Crystal  Case  Method  Remark  Energy of the initial state relative to the neutral passivated site alone and HCl in the gas [eV]  Energy of the transition state relative to the neutral passivated site alone and HCl in the gas [eV]  Energy of the final state relative to the neutral passivated site alone and HCl in the gas [eV]  Reaction energy from separated reactants to separated products [eV]
trivalent Si center back-bonded to two N atoms and one O atom near the Si(001)/Si4O5N2 interface  1.9 Å into the amorphous Si4O5N2 from interface 1, total charge 0, reaction: Si-H + HCl → Si-Cl + H2  HSE  one path at one site in one model; not checked against measurements  0.04  1.93  -0.21  -0.24
trivalent silicon defect bonded to three oxygen atoms near the SiO2/Si(001) interface in model 2  2.6 Å into the amorphous SiO2 from interface 1, total charge 0, reaction: Si-H + HCl → Si-Cl + H2  r²SCAN+rVV10  one path at one site in one model; not checked against measurements  -0.29  1.65  -0.72  -0.61
Si dangling bond (two Si and one O back bonds) near the interface of HfO2 on Si(001) with a SiO2 interlayer  0.5 Å into the Si from interface 4, the lower (001) face of Si against SiO2, total charge 0, reaction: Si-H + HCl → Si-Cl + H2  HISS  one path at one site in one model; not checked against measurements  -0.26  0.98  -0.51  -0.73
Si dangling bond (three C back bonds) near the interface of SiO2 with the polar faces of 4H-SiC  0.8 Å into the 4H-SiC from interface 1, the Si face, (0001), of 4H-SiC against SiO2, total charge 0, reaction: Si-H + HCl → Si-Cl + H2  HISS  one path at one site in one model; not checked against measurements  0.55  2.26  0.86  0.74
a Si dangling bond (backed by three O) near the interface of SiO2 on Si0.75Ge0.25(001) strained to Si  3.6 Å into the amorphous SiO2 from interface 2, total charge 0, reaction: Si-H + HCl → Si-Cl + H2  r²SCAN+rVV10  one path at one site in one model; not checked against measurements  -0.33  1.23  -0.85  -1.04